Simulation summary

indium monosulfide, 2D form, bilayer, one layer rotated by 180°, S at the hollow site; hybrid DFT (HSE06); theoretical band gap: 2.2 eV
InGaAl4P2As4 (Pmm2), 1 + 1 superlattice; DFT (PBE); mean electron effective mass: 0.11 electron masses
Co₂PdPtNi₂ (P3m1, No. 156), superlattice with a 1 + 1 repeat; PET-OMat-S (machine-learned potential); elastic constant C44: 73.90 GPa
AgCuAl (I4mm, No. 107); DFT (PBE); volume: 15 Å³ per atom
PdIrCo₄Pt₂ (P2/c, No. 13), superlattice with a 2 + 2 repeat; DFT (PBE) (remark: doubtful: it includes the strain energy of another functional's geometry); formation energy: 0.1 eV per atom
AgPt (P4/mmm), 1 + 1 superlattice; DFT (LDA) (remark: doubtful); density of states within about 0.4 eV of the Fermi level: 0.694 states/eV per atom
In2SeS, sheet, two layers, parallel, Se over S; PBE+D3(BJ); lattice constant a: 3.933 Å; mean distance to the nearest neighbour: 2.593 Å; height between the outermost atoms: 14.22 Å; spacing of the two layers' centres: 8.939 Å
molybdenum diselenide, 2D form, bilayer, 0° twist, Se atop Se; PBE+D3(BJ); binding energy of the two layers: 0.353 J/m²
Ga₃SbPAs (Pmm2, No. 25), superlattice with a 1 + 1 repeat; DFT (PBEsol); volume: 24 Å³ per atom
Y₂TaNbO₈ (P-1, No. 2), superlattice with a 2 + 2 repeat; RPBE (remark: doubtful: it includes the strain energy of another functional's geometry); formation energy: -3.1 eV per atom
YAl₂SiGe (P3m1, No. 156), superlattice with a 1 + 1 repeat; PET-OMat-S (machine-learned potential); bulk modulus: 71 GPa
tin(IV) sulfide, 2D form, bilayer, 180° twist, S on top of S; DFT (LDA); binding energy of the two layers: 0.062 J/m²